DFT results

Calculations on MgGeN2 in No. 8 with r²SCAN (remark: doubtful) yield a harmonic average of the effective mass of holes over crystal directions of 1.372 m_e.
With HSE, we obtain for Hf8Ru3Au in P4/mmm a calculated Eg of 0.0 eV.
Calculations on L12 Pt3Ag in No. 221 with N12-SX yield a calculated Eg of 0.0 eV.
With GGA-PBEsol, we obtain for Rb2PbCl4 in No. 12 a B0 of 13 GPa.